Simulation summary

| compound | space group | case | theory | result |
|---|---|---|---|---|
| HfVB<sub>2</sub> | Amm2 | - | optB88-vdW | density of electronic states g(E) within roughly 0.2 eV on either side of the Fermi level 0.442 states/eV per atom; mean Fermi velocity ⟨v<sub>F</sub>⟩ 3.797 10⁵ m/s |
| ScPt<sub>2</sub> | I4/mmm | - | LDA (VWN) | density of electronic states g(E) within roughly 0.2 eV on either side of the Fermi level 0.688 states/eV per atom; mean Fermi velocity ⟨v<sub>F</sub>⟩ 3.334 10⁵ m/s |
| Ta<sub>3</sub>In | P4/mmm | biaxially strained by +2.4% in the (100) plane, cell otherwise fixed | rev-vdW-DF2 | density of electronic states g(E) within roughly 0.2 eV on either side of the Fermi level 0.571 states/eV per atom; mean Fermi velocity ⟨v<sub>F</sub>⟩ 3.551 10⁵ m/s; strain energy E<sub>s</sub> 21.68 meV/atom; average of the two in-plane principal stresses (tension taken as positive) 7.231 GPa |
| AlBaPdSi₂ | I4̄m2 | - | PBEsol | density of electronic states g(E) within roughly 0.2 eV on either side of the Fermi level 0.269 states/eV per atom; G<sub>H</sub> 50.82 GPa; Hill-averaged Young's modulus 127.8 GPa; elastic tensor component C<sub>11</sub> 149.5 GPa; elastic tensor component C<sub>12</sub> 52.23 GPa; elastic tensor component C<sub>13</sub> 60.82 GPa |
| PtRhCuAl3 | Pmm2 | - | vdW-DF-cx | density of electronic states g(E) within roughly 0.2 eV on either side of the Fermi level 0.453 states/eV per atom |
| Ti<sub>4</sub>ZnC<sub>2</sub>Sb | P-6m2 | - | LAK | density of electronic states g(E) within roughly 0.2 eV on either side of the Fermi level 0.456 states/eV per atom |
| Al<sub>2</sub>LaPtGa | I4mm | - | AM05 | density of electronic states g(E) within roughly 0.2 eV on either side of the Fermi level 0.488 states/eV per atom |
| Nb | Im-3m | - | TPSS | density of electronic states g(E) within roughly 0.2 eV on either side of the Fermi level 1.546 states/eV per atom; mean Fermi velocity ⟨v<sub>F</sub>⟩ 5.533 10⁵ m/s |
| MoIr5Al4 | P4/mmm | - | LDA | density of electronic states g(E) within roughly 0.2 eV on either side of the Fermi level 0.326 states/eV per atom |
| YZrF6 | Fm-3m | +1.5% uniaxial strain along [110], other dimensions held | LDA | density of electronic states g(E) within roughly 0.2 eV on either side of the Fermi level 0.914 states/eV per atom |
| Nb<sub>4</sub>N<sub>5</sub> | I4/m | ε_[100] = +0.75%, uniaxial | r2SCAN+SOC | density of electronic states g(E) within roughly 0.2 eV on either side of the Fermi level 0.209 states/eV per atom |
| BaIn<sub>2</sub>Ga<sub>2</sub> | I4/mmm | at 6 GPa | r2SCAN | density of electronic states g(E) within roughly 0.2 eV on either side of the Fermi level 0.192 states/eV per atom |
| LuCu4In | F-43m | - | BEEF-vdW | density of electronic states g(E) within roughly 0.2 eV on either side of the Fermi level 0.138 states/eV per atom; G<sub>H</sub> 52.56 GPa; Hill-averaged Young's modulus 133.4 GPa; elastic tensor component C<sub>11</sub> 154.2 GPa; elastic tensor component C<sub>12</sub> 66.96 GPa; elastic tensor component C<sub>44</sub> 59.52 GPa |
| Mg<sub>3</sub>CuGa<sub>2</sub>Al<sub>3</sub> | P-62m | - | PBEsol | density of electronic states g(E) within roughly 0.2 eV on either side of the Fermi level 0.301 states/eV per atom |
| LaIr<sub>2</sub>Zn<sub>2</sub>B | P4/mmm | - | AM05 | density of electronic states g(E) within roughly 0.2 eV on either side of the Fermi level 0.234 states/eV per atom |
| AlB<sub>3</sub>As<sub>4</sub> | R3m | in the unit cell of AlB<sub>3</sub>P<sub>4</sub> | PBEsol | density of electronic states g(E) within roughly 0.2 eV on either side of the Fermi level 0.142 states/eV per atom |
| Mo<sub>4</sub>InC<sub>2</sub>As | P-6m2 | - | WC | density of electronic states g(E) within roughly 0.2 eV on either side of the Fermi level 0.601 states/eV per atom |
| TaV<sub>2</sub>C<sub>2</sub> | R-3m | - | PBEsol | density of electronic states g(E) within roughly 0.2 eV on either side of the Fermi level 0.521 states/eV per atom; G<sub>H</sub> 140.7 GPa; Hill-averaged Young's modulus 356.5 GPa; elastic tensor component C<sub>11</sub> 497.6 GPa; elastic tensor component C<sub>12</sub> 114.3 GPa; elastic tensor component C<sub>13</sub> 155.5 GPa |
| α-Sn | Fd-3m | +2% biaxial strain parallel to (111) | mBEEF | density of electronic states g(E) within roughly 0.2 eV on either side of the Fermi level 0.064 states/eV per atom; strain energy E<sub>s</sub> 6.201 meV/atom; average of the two in-plane principal stresses (tension taken as positive) 1.480 GPa |
| NiAs-type AlAs | - | +2% strain along [0001], no Poisson relaxation | LDA | density of electronic states g(E) within roughly 0.2 eV on either side of the Fermi level 0.228 states/eV per atom; mean Fermi velocity ⟨v<sub>F</sub>⟩ 6.234 10⁵ m/s; strain energy E<sub>s</sub> 3.404 meV/atom; applied uniaxial stress (σ > 0 for tension) 2.974 GPa |
| Sc<sub>2</sub>CuPd | Fm-3m | in the unit cell of Sc<sub>2</sub>PtPd | HSE06 | density of electronic states g(E) within roughly 0.2 eV on either side of the Fermi level 0.561 states/eV per atom; mean Fermi velocity ⟨v<sub>F</sub>⟩ 6.499 10⁵ m/s |
| Cu<sub>3</sub>AsS<sub>4</sub> | P-43m | ε_[110] = +1%, uniaxial | LDA | density of electronic states g(E) within roughly 0.2 eV on either side of the Fermi level 0.323 states/eV per atom |
| L12 TaRh3 | Pm-3m | - | LDA | density of electronic states g(E) within roughly 0.2 eV on either side of the Fermi level 0.512 states/eV per atom; mean Fermi velocity ⟨v<sub>F</sub>⟩ 5.491 10⁵ m/s |
| Ni<sub>3</sub>SnN | Pm-3m | +1.5% biaxial strain parallel to (111) | HISS | density of electronic states g(E) within roughly 0.2 eV on either side of the Fermi level 0.361 states/eV per atom; strain energy E<sub>s</sub> 1.944 meV/atom; average of the two in-plane principal stresses (tension taken as positive) 2.366 GPa |